Calculated properties

ordered Ta₀.₅Nb₀.₅Ge₂ (space group C2/m), (010)-oriented surface, 10.1 Å thick film
functional: DFT-PBEsol
DOS within ~0.2 eV of EF: 0.561 states/eV per atom

Sc₂Ag₂SnS₆ (space group C2/m), (010)-oriented surface, 5.6 Å thick film
functional: r²SCAN+rVV10
CBM depth below vacuum: 3.90 eV

Lu₈CNO₆ (space group Fm3̄m)
functional: DFT-PBEsol
formation energy per atom: -2.51 eV/atom

NaLiMnIBr₃ (space group P1)
functional: DFT-PBEsol
direction-averaged hole mass mh (harmonic mean): 3.346 mₑ
polycrystalline shear modulus in the Voigt-Reuss-Hill approximation: 2.28 GPa
Young's modulus (Voigt–Reuss–Hill average): 6.09 GPa
ω_max(Γ) of the simulation cell: 320.3 cm⁻¹
largest on-site spin moment: 4.316 Bohr magnetons
νH: 0.335